Within rev-vdW-DF2, the reaction Ta((CH3)3CN)(N(CH3)2)2N* + H* → Ta((CH3)3CN)(N(CH3)2)N* + HN(CH3)2* on N-terminated ε-TaN(10-11) is found to have a transition-state Ta–N bond length for the bond being broken of 3.36 Å, a N-H bond length in the transition state (forming bond) of 1.37 Å, a ν_imag of the transition state (magnitude, slab frozen) of 1068 1/cm, a q_Bader(ads) at the TS of -1.22 e and a ZPE difference between transition state and initial state of 0.00 eV.